Computed values

With r²SCAN, we obtain for the scandium vanadium oxide ScV2O4 (I4_1/amd) a magnetization M of 0.00 μB/atom.
Calculations on Ca4FO12P3Sr (P6_3) with r²SCAN yield a magnetization M of 0.00 μB/atom.
With vdW-DF3-opt2, we obtain for AsAuS (Pca2_1) a magnetization M of 0.00 μB/atom.
Calculations on the Nb-Cr-Co compound NbCrCo (Amm2) with r²SCAN (remark: the magnetic order is undecided) yield a magnetization M of 0.61 μB/atom.
With r²SCAN, we obtain for K5AgI4 (I4/m) a magnetization M of 0.00 μB/atom.
Calculations on the Ho-Ti-Ga compound HoTi2Ga4 (I4/mmm) with r²SCAN (remark: 4f moments left out) yield a magnetization M of 0.00 μB/atom.
With r²SCAN, we obtain for the scandium rhodium beryllium boride Sc2Rh5BeB2 (P4/mbm) a magnetization M of 0.00 μB/atom.
With r2SCAN+rVV10, we obtain for BBaNaO3 (C2/m) a magnetization M of 0.00 μB/atom.
With r2SCANh, we obtain for BaMgO6SrTe (F-43m) a magnetization M of 0.00 μB/atom.
With r²SCAN, we obtain for Al2GeSe (I-42d) a magnetization M of 0.00 μB/atom.
Calculations on Ba2AgInP2F2 (P-4m2) with HSE06 yield a magnetization M of 0.00 μB/atom.
With r²SCAN, we obtain for the yttrium iron aluminum boride YFe2Al2B (P4/mmm) a magnetization M of 0.00 μB/atom.
Calculations on the neodymium ruthenium silicide NdRuSi3 (I4mm) with r2SCAN+rVV10 (remark: 4f moments left out) yield a magnetization M of 0.00 μB/atom.
Calculations on Mn4Co5Ga (P4/mmm) with r²SCAN yield a magnetization M of 0.00 μB/atom.
Calculations on the calcium iridium fluoride CaIrF6 (R-3) with r2SCAN+rVV10 (remark: the magnetic order is undecided) yield a magnetization M of 0.12 μB/atom.
Calculations on the Ca-Mg-Ni compound Ca3Mg2Ni13 (R-3m) with r²SCAN yield a magnetization M of 0.26 μB/atom.